Compound; Space group; Case; Theory; Remark; net spin moment [μ_B/atom]
FeMnNi2; R3m, rhombohedral; (11-20) slab, 3.7 Å slab; HSE; doubtful: the result may owe much to the strain of another method's geometry; 2.25
F2NpO2; R-3m, rhombohedral; isolated sheet, 2 layers thick; r2SCAN+rVV10; -; 0.20
F12NiTa2; P-1, triclinic; isolated sheet, 1-layer-thick film; r2SCAN+rVV10; -; 0.13
CoCuP2Sr2; P-6m2, hexagonal; (11-20) slab, 5.9 Å slab; r²SCAN; -; 0.33
AlCCr2; R-3m, rhombohedral; (11-20) slab, 8.4 Å slab; HSE12s; -; 1.41
GaHf2Mn3; P6_3/mmc, hexagonal; (10-10) slab, 4.2 Å slab; r²SCAN; -; 1.49
BaFeP2Rh; I-4m2, tetragonal; (100) slab, 3.8 Å slab; r²SCAN; doubtful; 0.53
Co5Fe3; P3m1, trigonal; (11-20) slab, 3.7 Å slab; HSE; -; 2.38